According to LDA+U, C2/c clinoferrosilite (ferrous metasilicate) (spin polarization neglected) (remark: doubtful: it includes the strain energy of another functional's geometry) has an energy relative to the ferromagnetic start of 2460 meV per Fe atom.